amorphous SiO₂ with 4.1 OH/nm², band of the rock of CH3 bonded to N (the lower in wavenumber of 2 such; 3 modes per cell) at the reacting site after the step O-H* + Hf(NEtMe)4 → O-Hf(NEtMe)3* + HNEtMe, 1.5 nm² cell / r2SCAN+rVV10 (remark: not checked against measurements; one small patch, and a learned potential made the glass; the product may have lower forms) / IR intensity per cell from the dynamic dipole normal to the surface: 2.5 km/mol